DFT results

Calculations on CaAg2La [Fm-3m, no. 225] with r2SCAN meta-GGA yield a formation energy of -0.3 eV per atom. With DFT (PBEsol), we obtain for PtAl4Si [R-3m, no. 166] (remark: without LO-TO splitting) a highest zone-center phonon of 322 cm⁻¹. With r2SCAN+D3(BJ), we obtain for CdI2-type SnSe2 (+2.25% [11-20]/[0001] shear strain) (remark: without LO-TO splitting) a highest zone-center phonon of 251 cm⁻¹. Calculations on MgRuIrSn [F-43m, no. 216] with PET-OMat-S (machine-learned potential) yield a bulk modulus of 171 GPa. Calculations on CrCu3Te2Se2 [Cmm2, no. 35] with DFT (PBEsol) yield a bulk modulus of 36 GPa. With DFT (PBEsol), we obtain for AgIr2Sn2 [P-3m1] an elastic constant C33 of 263.8 GPa, an elastic constant C44 of 49.10 GPa, a Drude plasma energy (mean over directions) of 5.728 eV, a Drude plasma energy (in the basal plane) of 6.363 eV, a Drude plasma energy (along c) of 4.177 eV and a resistivity times mean free path, ρλ (mean over directions) of 10.87 10⁻¹⁶ Ω m². Calculations on BeHg3S4 [I-42m, no. 121] with HSE06 hybrid DFT yield a calculated band gap of 1.4 eV. Calculations on Ga2O3 [Pbcn] (-1% uniaxial strain along [001]) with MACE-MPA-0 (machine-learned potential) (remark: without LO-TO splitting) yield a highest zone-center phonon of 692 cm⁻¹. Experimentally, unstrained Ga2O3 (β, C2/m) has a highest zone-centre phonon of 772 cm⁻¹ (298 K, Ag(10), highest Raman-active mode). Calculations on Li4AuCl3 [Pm-3m, no. 221] with DFT-LDA yield an electron effective mass of 0.44 electron masses. With MACE-MPA-0 (machine-learned potential), we obtain for HfTiOS [P-3m1, no. 164] a shear modulus (Hill average) of 72.46 GPa, a Young's modulus (Hill average) of 194.8 GPa, an elastic constant C11 of 279.6 GPa, an elastic constant C12 of 142.2 GPa, an elastic constant C13 of 183.8 GPa and an elastic constant C33 of 314.6 GPa. Calculations on half-Heusler ZrCoAs with SCAN0 yield a calculated band gap of 2.8 eV. With RPA@r2SCAN, we obtain for Hf2V3Pt [R-3m, no. 166] a formation energy of -0.5 eV per atom. Calculations on CaAg3Zn2 [P6/mmm] with HSE06 hybrid DFT (remark: doubtful: it includes the strain energy of another functional's geometry) yield a formation energy of -0.2 eV per atom. With r2SCAN meta-GGA, we obtain for TaTi3Sb2P2 [P3m1, no. 156] (cell parameters taken from ZrTi3Sb2P2) a mean distance to the nearest neighbour of 2.572 Å and a mean distance from the Ta site to its 3 nearest neighbours of 2.491 Å. Calculations on InPO4 [I-4, no. 82] with N12 yield an energy relative to the I41/amd structure of -0.180 meV/atom. Calculations on InPb [Fddd] with AM05 yield a density of states within about 0.4 eV of the Fermi level of 0.483 states/eV per atom. Calculations on CsRbOsO4 [I-4] with MACE-MPA-0 (machine-learned potential) yield a volume of 28 Å³ per atom. With DFT-LDA, we obtain for In4AlN2As3 [R3m] a density of states within about 0.2 eV of the Fermi level of 0.143 states/eV per atom. With rVV10, we obtain for TiSnPtSe6 [P3m1, no. 156] (biaxial ε∥ = +2.4%, (0001) plane) a density of states within about 0.2 eV of the Fermi level of 0.341 states/eV per atom, an energy relative to the unstrained cell of 10.33 meV/atom and a mean in-plane stress, positive in tension of 2.771 GPa. With HSE12s, we obtain for In2S [Cmcm] a density of states within about 0.2 eV of the Fermi level of 0.164 states/eV per atom. Calculations on IrCu2Al4 [Cmmm, no. 65] with rSCAN yield a density of states within about 0.2 eV of the Fermi level of 0.229 states/eV per atom. With MACE-MPA-0 (machine-learned potential), we obtain for SnSi2O6 [Ima2, no. 46] (remark: doubtful: the cell and its end members may not have kept one structure) an energy of mixing from SiO2 and SnO2 in the Ibam structure of 32.92 meV/atom. With DFT (PBEsol), we obtain for ZrCu3 [P63/mmc, no. 194] a density of states within about 0.2 eV of the Fermi level of 0.738 states/eV per atom. With HSE06 hybrid DFT, we obtain for BaCaAsF [P4/nmm] a calculated smallest direct gap of 2.423 eV. With SCAN, we obtain for La2YSnN [P4/mmm] a density of states within about 0.2 eV of the Fermi level of 0.693 states/eV per atom. With DFT (PBEsol), we obtain for ZnScSe2 [P4/mmm, no. 123] (cell parameters taken from MgScSe2) a phonon-limited resistivity at 300 K of 27 μΩ cm. With HSE06 hybrid DFT, we obtain for Hf2VSi2Ge [Cmmm, no. 65] a density of states within about 0.2 eV of the Fermi level of 0.411 states/eV per atom. With DFT-LDA, we obtain for TlVOBr3Cl [P1, no. 1] a lowest optical phonon at the zone centre (negative if imaginary) of 37.81 cm⁻¹. With HSE06 hybrid DFT, we obtain for Mo3ZrSe8 [P-3m1, no. 164] a density of states within about 0.4 eV of the Fermi level of 0.376 states/eV per atom. With mBJ, we obtain for CuZnHgBS4 [I-4, no. 82] a hole mass (harmonic mean over directions) of 0.971 m_e. With r2SCAN meta-GGA, we obtain for LaPdAg2 [R3m, no. 160] (cell parameters taken from LaPdCu2) a lowest optical phonon at the zone centre (negative if imaginary) of 95.79 cm⁻¹. Calculations on ordered Hg0.5Zn0.5SnSb2 [I-4, no. 82] with r2SCAN meta-GGA yield a volume of 33 Å³ per atom.